1. fcc Ir Σ7 (321)[1̄11] symmetrical tilt boundary containing Si, one solute per 0.83 nm² of boundary area: GGA-PBEsol (remark: the same calculation in r2SCAN missed its lab check) lowest segregation energy, referenced to a substitutional site in bulk Ir (negative values favour segregation) -0.96 eV